According to HSE06, Li2CaOSe (P4/mmm) has a volume per atom of 15.4 A^3/atom.